DFT results

EV93 gives Ca$_{2}$MnTaO$_{6}$ (calcium manganese tantalum oxide) [P2$_{1}$/m] a net spin moment of 0.40 Bohr magnetons per atom.
r²SCAN predicts that Co$_{2}$ZrGe$_{2}$ (cobalt zirconium germanide) [Fmmm] has an elastic Debye temperature θ$_{D}$ of 456.7 K.
HISS gives the (110) surface of MnFe2Ni [P4mm] (3.4 Å film) a work function Φ of 4.08 eV.
r²SCAN gives Y$_{6}$IrRhO$_{14}$ (yttrium iridium rhodium oxide) [C2] (remark: doubtful: it includes the strain energy of another functional's geometry) an excess enthalpy over a mechanical mixture of C2221 Y$_{3}$IrO$_{7}$ and C2221 Y$_{3}$RhO$_{7}$ of 26.87 meV per atom.
HSE06 predicts that a (1 1 0) slab of Mo-Rh-Zn compound MoRh$_{3}$Zn$_{2}$ [P4/mmm] (6.0 Å film) has a work function Φ of 4.69 eV.
HSE06 predicts that a (10$\bar{1}$0) slab of La-Ir-Ag compound La$_{2}$IrAg [R$\bar{3}$m] (12.1 Å film) (remark: doubtful: the cells may differ in a second way, such as a distortion that only some of them made, so their differences needn't come from the stated change) has a work function Φ of 2.72 eV.
MACE-MPA-0 (machine-learned potential) predicts that a neutral Zr-on-Cu antisite in Sc2ZrNiCu2Al3 [Amm2] (36-atom cell, from the pure elements) has a defect formation energy of 2.23 eV.
BEEF-vdW predicts that the (100) surface of ScCo4Sb2 [P42/mnm] (3.6 Å film) has a work function Φ of 4.44 eV.
mBEEF predicts that O substituting for N (site 2 of 8) in In3GaAl4N8 [P3m1] (1 in 32) has a calculated largest spacing between adjacent energy levels near the Fermi level of 0.721 eV and a calculated HOMO-LUMO gap of 0.000 eV.
HSE06 predicts that a (0 1 0) slab of RbKSe$_{5}$ (rubidium potassium selenide) [Cm] (21.0 Å film) (remark: doubtful: the cells may differ in a second way, such as a distortion that only some of them made, so their differences needn't come from the stated change) has an E$_{vac}$ − E$_{CBM}$ of 3.06 eV.
HSE06 gives a (1 1 0) slab of Ba-Mg-La compound Ba$_{4}$Mg$_{5}$La [P4/mmm] (11.8 Å film) (remark: doubtful) a density of states N(E) averaged over approximately E$_{F}$ ± 0.2 eV of 0.974 states/eV per atom.
MACE-MPA-0 (machine-learned potential) gives La$_{2}$LiO$_{3}$H [Immm] a cell volume per atom of 12.5 Å3/atom.
PBEsol predicts that GaIr$_{16}$Nb$_{4}$Y$_{8}$Si$_{11}$ [Imm2] has a density of states N(E) averaged over approximately E$_{F}$ ± 0.4 eV of 0.561 states/eV per atom.
r²SCAN+rVV10 gives a Co substitutional on Mo in scheelite-type calcium molybdate [I4$_{1}$/a] (1 in 4) a net spin magnetization integrated over the cell of 3 μB and a maximum local spin moment of 1.664 μB.
PBEsol gives the Ta-Mo-Co-Pt compound TaMoCo$_{5}$Pt [Amm2] a density of states N(E) averaged over approximately E$_{F}$ ± 0.4 eV of 0.868 states/eV per atom, a DOS spin polarization near E$_{F}$ of -7.03 % and a maximum local spin moment of 0.493 μB.
HSE06 gives CuAl7 [Fm-3m] a density of states N(E) averaged over approximately E$_{F}$ ± 0.4 eV of 0.309 states/eV per atom.
rev-vdW-DF2 gives a Hf substitutional on Y in ThSi2-type yttrium disilicide [I4$_{1}$/amd] (1 in 10) a density of states N(E) averaged over approximately E$_{F}$ ± 0.4 eV of 0.421 states/eV per atom.
HSE06 predicts that a neutral missing Zn atom (site 3 of 3) in Mg-Cu-Zn compound MgCu$_{4}$Zn$_{3}$ [P4/mmm] (32-atom cell, from the pure elements) (remark: doubtful: it includes the strain energy of another functional's geometry) has a defect formation energy of 1.16 eV.
r²SCAN+SOC predicts that a (1 0 0) slab of Sr-Ca-Ga compound SrCa$_{2}$Ga$_{2}$ [I4/mmm] (14.5 Å film) (remark: doubtful: it includes the strain energy of another functional's geometry) has a surface energy per unit area of 0.55 J m⁻².
MS1 predicts that a (1 0 0) slab of MgPbSe$_{2}$ (magnesium lead selenide) [C2/m] (16.2 Å film) has an E$_{vac}$ − E$_{CBM}$ of 3.21 eV.
HSE06 predicts that a (11$\bar{2}$0) slab of Cd$_{3}$HgTe$_{4}$ (cadmium mercury telluride) [P3m1] (4.6 Å film) has a calculated bandgap energy of 2.79 eV. Measurements on Cd0.75Hg0.25Te (alloy, F-43m) find an optical gap of 1.03 eV (film, electrodeposited, annealed at 300 C, optical absorption).
r²SCAN predicts that a Hf substitutional on Zr in Zr-Ni-Al compound ZrNi$_{2}$Al$_{5}$ [C2/m] (1 in 4) has an energy of substitution of 0.39 eV.
SevenNet-0 (machine-learned potential) gives bcc tantalum metal a Hill-averaged shear modulus G$_{H}$ of 10.81 GPa, an isotropic Young's modulus in the Voigt–Reuss–Hill (VRH) scheme of 31.84 GPa, an elastic tensor component C$_{11}$ of 227.3 GPa, an elastic tensor component C$_{12}$ of 183.4 GPa, an elastic tensor component C$_{44}$ of 6.44 GPa and a polycrystalline Poisson's ratio ν (Hill average) of 0.473. In the lab, it shows a shear modulus of 69.04 GPa (averaged experimental value referred to 0 K), a Young's modulus of 186.33 GPa (bcc), a C11 of 260.23 GPa (cubic, single crystal, 298 K), a C12 of 154.5 GPa (bcc, 298 K), a C44 of 81.8 GPa (bcc, single crystal, 300 K, adiabatic) and a Poisson's ratio of 0.35 (body-centered cubic).
PBEsol predicts that Na$_{4}$Ba$_{4}$SeS$_{3}$F$_{4}$ [I4mm] has a formation energy of -2.38 eV atom⁻¹.